{"compound": "α-aluminum(III) oxide", "space_group": "R3̄c, no. 167", "system": "(Hᵢ–Ge_Al) defect complex, charge 0, atom: O with 3 Al at 1.83 to 1.95 Å and 1 Ge at 2.02 Å, 2.0 Å from the defect", "method": "r²SCAN", "ground-state partial charge on oxygen from Bader analysis [e]": -1.59, "defect-induced change in the Bader charge on oxygen [e]": 0.09}
{"compound": "bare monoclinic HfO2(-111)", "system": "O atom (bonded to H and C, and to Hf of the surface; donating an H bond to O) of intact adsorbed MeOH, coverage 0.76 per nm²", "method": "r2SCAN on r2SCAN+rVV10 geometries", "initial-state Bader charge of O (no core hole) [e]": -1.27, "Bader charge on O in the core-hole state, including the charge of the hole [e]": -0.76, "change in adsorbate Bader electron population from the ground state to the core-hole state (overestimates electron transfer)": 0.23}
{"compound": "low-cristobalite SiO₂ (101) facet terminated by single silanols at 4.9/nm²", "system": "surface O atom (bonded to H and Si, and to Hf of the adsorbate; level with the adsorbate-free surface's top heavy atom) beside the adsorbed product of the step O-HfI3* + H2S → O-HfI2(SH)* + HI (earlier: HfI4 binds at O-H and loses I as HI), adsorbed at an areal density of 0.61/nm²", "method": "r2SCAN on r2SCAN+rVV10 geometries", "remark": "the product may have lower forms", "initial-state Bader charge of O (no core hole) [e]": -1.50, "Bader charge on O in the core-hole state, including the charge of the hole [e]": -1.06}
{"compound": "O-covered Mo(110) (0.50 ML, threefold sites, 2×1)", "system": "O atom (bonded to C, and to Mo of the surface) of intact adsorbed tricarbonyl(2,3-dimethylbutadiene)ruthenium, adsorbed at an areal density of 0.89/nm²", "method": "r2SCAN on r2SCAN+rVV10 geometries", "remark": "at best metastable, as a reacted form is lower", "initial-state Bader charge of O (no core hole) [e]": -1.15, "Bader charge on O in the core-hole state, including the charge of the hole [e]": -0.77, "change in adsorbate Bader electron population from the ground state to the core-hole state (overestimates electron transfer)": 0.86}
{"compound": "monoclinic ZrO2", "space_group": "P21/c", "system": "Si on Zr's site next to interstitial F, charge -1", "method": "r²SCAN", "3-atom average of the O net atomic charge (Bader) at 2.0 Å from the defect center [e]": -1.51, "Bader effective charge of an individual O atom at a distance of 2.6 Å from the defect center [e]": -1.29, "3-atom average of the O net atomic charge (Bader) at 2.7 Å from the defect center [e]": -1.27, "2-atom average of the Zr net atomic charge (Bader) at 3.4 Å from the defect center [e]": 2.65, "Bader effective charge of an individual Zr atom at a distance of 3.5 Å from the defect center [e]": 2.67, "Bader effective charge of an individual Zr atom at a distance of 3.6 Å from the defect center [e]": 2.67}
{"compound": "(0001)-oriented wurtzite-phase ZnO, surface-hydroxylated to 5.6 bridging OH groups/nm²", "system": "O atom (in C2H5O3Zn; bonded to 2 O) of the adsorbed product of the step O-ZnEt* + O3 → O-Zn(OOOEt)* (earlier: ZnEt2 binds at O-H and loses Et as C2H6), adsorbed at an areal density of 0.92/nm²", "method": "r2SCAN on r2SCAN+rVV10 geometries", "remark": "the slab has an unscreened polarization field; the product may have lower forms", "initial-state Bader charge of O (no core hole) [e]": -0.08}